DFT results

monoclinic GePb₅C₅Sn (Cm) by PBEsol → mass density 9.004 g/cm³, mean nearest-neighbour (NN) spacing 2.280 Å, lattice parameter along the a axis 6.639 Å, b lattice parameter 11.48 Å, unit cell dimension c 6.596 Å, conventional unit cell angle β 109.2 deg
trigonal InGa₃Se₄ (P3m1) by PBE+D3(BJ) → mass density 5.187 g/cm³, mean nearest-neighbour (NN) spacing 2.512 Å, lattice parameter along the a axis 3.826 Å, unit cell dimension c 16.16 Å, average nearest-neighbor distance at the 3-coordinate Se site 2.524 Å
monoclinic Ba₂CdO₃ (C2/c) by PBEsol → mass density 6.414 g/cm³, mean nearest-neighbour (NN) spacing 2.297 Å, lattice parameter along the a axis 6.109 Å, b lattice parameter 11.67 Å, unit cell dimension c 12.68 Å, conventional unit cell angle β 94.23 deg
ScB3N4 (Pmm2) by PBE+D3(BJ) → mass density 2.768 g/cm³, mean nearest-neighbour (NN) spacing 1.498 Å, lattice parameter along the a axis 2.634 Å, b lattice parameter 5.453 Å, unit cell dimension c 5.572 Å, average nearest-neighbor distance at the 3-coordinate Sc site 1.961 Å
tetragonal W₄PI (P4mm) by rev-vdW-DF2 → mass density 13.60 g/cm³, lattice parameter along the a axis 3.213 Å, average distance from the W site to its first coordination shell 2.826 Å
cubic Ca₃AsI₃ (Pm3̄m) by PBEsol → mass density 4.117 g/cm³, mean nearest-neighbour (NN) spacing 3.073 Å, lattice parameter along the a axis 6.147 Å, average nearest-neighbor distance at the 4-coordinate I site 3.073 Å
WRuP2Br2 (P-6m2) by rev-vdW-DF2 → mass density 7.322 g/cm³, mean nearest-neighbour (NN) spacing 2.524 Å, lattice parameter along the a axis 3.353 Å, unit cell dimension c 11.80 Å, average nearest-neighbor distance at the 6-coordinate Ru site 2.603 Å
hexagonal NbGaP (P6̄2m) by PBEsol → mass density 6.967 g/cm³, mean nearest-neighbour (NN) spacing 2.577 Å, lattice parameter along the a axis 6.892 Å, unit cell dimension c 3.365 Å, average nearest-neighbor distance at the 10-coordinate Nb site 2.752 Å
tetragonal silver indium sulfide (I4/mcm) by r2SCAN → mass density 5.632 g/cm³, mean nearest-neighbour (NN) spacing 2.641 Å, lattice parameter along the a axis 7.213 Å, unit cell dimension c 6.502 Å, average nearest-neighbor distance at the 10-coordinate Ag site 3.127 Å [lab value: AgInS2 (chalcopyrite, I-42d): density = 5 g/cm³ (X-ray)]
orthorhombic InGaAlSb₃ (Imm2) by PBEsol → mass density 5.216 g/cm³, mean nearest-neighbour (NN) spacing 2.687 Å, lattice parameter along the a axis 4.422 Å, b lattice parameter 4.429 Å, unit cell dimension c 18.75 Å, average nearest-neighbor distance at the 4-coordinate Sb site 2.710 Å
monoclinic NiPdOSe (Cm) by LDA → mass density 8.039 g/cm³, mean nearest-neighbour (NN) spacing 2.054 Å, lattice parameter along the a axis 5.289 Å, b lattice parameter 3.054 Å, unit cell dimension c 6.882 Å, conventional unit cell angle β 104.8 deg
FeNiSi4 (P4/mmm) by r2SCAN → mass density 4.929 g/cm³, mean nearest-neighbour (NN) spacing 2.303 Å, lattice parameter along the a axis 3.775 Å, unit cell dimension c 5.364 Å, average nearest-neighbor distance at the 8-coordinate Fe site 2.297 Å